First-principles data

[PBEsol] monoclinic SnSSe (space group #5), neutral Sn on the Se site, 36-atom simulation cell, with respect to the elemental phases: formation energy = 0.6 eV
[r2SCAN] ScZnGa5 (space group P4/mmm), neutral Zn vacancy, 28-atom cell, from the pure elements: formation energy = -0.5 eV
[r2SCAN] SrCu2B2O6 (space group I4/mcm), neutral O interstitial, 44-atom cell, from the pure elements (remark: not the ground state): formation energy = 0.9 eV
[SevenNet-l3i5 (machine-learned potential)] triclinic InGeBr3 (space group #2), neutral Ge vacancy, 30-atom simulation cell, with respect to the elemental phases: formation energy = -0.1 eV